Simulation summary

compound; symmetry; functional; remark; result
MgMn2Ni4Sn; P4/mmm; r²SCAN; -; total magnetic moment per atom 1.23 μB per atom
RbOH; Cmc21, #36; HSE06; -; computed electronic band gap 5.43 eV
SrBiO2Cl; Cmcm, #63; r²SCAN+rVV10; -; atomic volume 19.6 Å³/atom
HoOBr; P4/nmm, #129; HSE06; 4f levels left out; computed minimum direct energy gap 5.59 eV
NiBi2; Cmcm, #63; r²SCAN+rVV10; -; ΔH_f 0.07 eV atom⁻¹
CaAgBi; P63mc, #186; HSE06; -; computed minimum direct energy gap 0.17 eV
Sc2MnFeC2; P-42m; r²SCAN; -; total magnetic moment per atom 0.00 μB per atom
NaCuZnS2; P2/m, #10; r²SCAN; -; "mass per unit volume 4.04 g/cm³; cohesive energy 3.33 eV atom⁻¹"
Li3BeH5; I4/mcm; r²SCAN; -; ΔH_f -0.33 eV atom⁻¹
LiMn2NSe; P4/mmm; r²SCAN; -; total magnetic moment per atom 0.00 μB per atom
CaMg3Zn2P4; P-3m1, #164; an optimally tuned hybrid (PBE-based); -; "tuned SR EXX fraction 23.8 %; position variance ⟨r²⟩ − ⟨r⟩² of the tuning Wannier function 3.12 Å²"
LiYZnBi2; P63/mmc, #194; r²SCAN; -; total magnetic moment per atom 0.00 μB per atom